Computed values

HSE06 on r2SCAN geometries predicts that the nearest metal to an H on metal at an O vacancy holding one H (charge -1; with two electrons trapped on metals) in amorphous phase of InGaZnO₄ (3 K/ps quench) (remark: such values missed their lab check, which had only other elements; a learned potential made the glass; most sites may ionize in a larger cell; most sites are probably less stable than at charge +1) has a size of the quadrupole coupling C_Q of ¹¹⁵In (mean over 5 sites where that is In) of 278 MHz, a size of the quadrupole coupling C_Q of ¹¹⁵In (lowest of 5 sites where that is In) of 174 MHz, a size of the quadrupole coupling C_Q of ¹¹⁵In (highest of 5 sites where that is In) of 340 MHz and a scatter (1σ) of the size of the quadrupole coupling C_Q of ¹¹⁵In (over 5 sites where that is In) of 68 MHz. r2SCAN predicts that a metal with a share of the trapped electrons at an O vacancy (charge 0) in amorphous oxide with a metal composition of In:Ga:Zn = 2:1:3 (remark: such values missed their lab check, which had only other elements; a learned potential made the glass; some sites may ionize in a larger cell; some sites include a lasting rearrangement of the glass) has a size of the quadrupole coupling C_Q of ¹¹⁵In (mean over 8 sites where that is In) of 266 MHz, a size of the quadrupole coupling C_Q of ¹¹⁵In (lowest of 8 sites where that is In) of 173 MHz, a size of the quadrupole coupling C_Q of ¹¹⁵In (highest of 8 sites where that is In) of 446 MHz, a scatter (1σ) of the size of the quadrupole coupling C_Q of ¹¹⁵In (over 8 sites where that is In) of 91 MHz, a size of the quadrupole coupling C_Q of ¹¹⁵In (mean over the 3 sites where it's bonded to 3 O) of 299 MHz and a size of the quadrupole coupling C_Q of ¹¹⁵In (mean over the 3 sites where it's bonded to 5 O) of 227 MHz. LAK on r2SCAN geometries predicts that the metal atom (of those within 4 Å) whose 1s level changes most at interstitial H (charge +1) in amorphous oxide with a metal composition of In:Ga:Zn = 4:1:1 (remark: such values missed their lab check, which had only other elements; a learned potential made the glass; some sites aren't minima in HSE06; some sites include a lasting rearrangement of the glass) has a size of the quadrupole coupling C_Q of ¹¹⁵In (mean over 13 sites where that is In) of 201 MHz, a size of the quadrupole coupling C_Q of ¹¹⁵In (lowest of 13 sites where that is In) of 79 MHz, a size of the quadrupole coupling C_Q of ¹¹⁵In (highest of 13 sites where that is In) of 317 MHz, a scatter (1σ) of the size of the quadrupole coupling C_Q of ¹¹⁵In (over 13 sites where that is In) of 80 MHz, a size of the quadrupole coupling C_Q of ¹¹⁵In (mean over the 6 sites where it's bonded to 5 O) of 234 MHz and a size of the quadrupole coupling C_Q of ¹¹⁵In (mean over the 7 sites where it's bonded to 6 O) of 173 MHz.